DFT results

According to harmonic transition-state theory on RPBE//rev-vdW-DF2, AlI<sub>3</sub>* dissociation to AlI<sub>2</sub>* and I* on the Al/Co-terminated CoAl(110) surface at a preadsorbed CH<sub>2</sub>CHCH<sub>2</sub> coverage of 3.3 nm⁻² (cell cross-section 0.91 nm^2) (remark: the barrier may be too high, as the path starts above the reactants' lowest state; the saddle has no imaginary mode on a rigid slab; may be too fast, as any rise to the separated fragments isn't counted; the reactant is unbound in this method, so this means little) has a log10 of the forward rate constant in s⁻¹ at 200 °C of -3.9, a log10 of the forward rate constant in s⁻¹ at 300 °C of -1.1 and a log10 of the forward rate constant in s⁻¹ at 400 °C of 0.8.